Computed values

Al2SeS, sheet, on the lattice of Ga2SeS | HSE06@PBE (remark: doubtful) | electron affinity: 3.65 eV
Sr2NiO2Br2 [I4/mmm], spins alternating (001) planes | rev-vdW-DF2 | volume: 19.6 Å³/atom
Ag4 Au5 Zn1 [#10], +0.5% strain applied along the [100] axis | HSE | volume: 17.3 Å³/atom
Ge1 Pt1 Sn2 Sr1 [#107] | r²SCAN | density of states within about 0.2 eV of the Fermi level: 0.256 states/eV per atom | shear modulus (Hill average): 31.68 GPa | Young's modulus (Hill average): 83.31 GPa | elastic constant C11: 116.3 GPa | elastic constant C12: 45.88 GPa | elastic constant C13: 58.13 GPa
Ag4 Ba1 Mg6 [#187], applied [11-20]–[0001] shear of +6.75% | vdW-DF-cx | computed band gap: 0.00 eV
F5 Fr2 Pt1 [#123] | r²SCAN | formation energy: -2.28 eV/atom
Cd1 N2 Zr1 [#156] | PET-MAD-S 1.6 (machine-learned potential) | bulk modulus: 166 GPa
RbScSSe [R3m], on the lattice of KScSSe | HSE | mean distance to the nearest neighbour: 2.781 Å | mean distance from the Rb site to its 6 nearest neighbours: 3.233 Å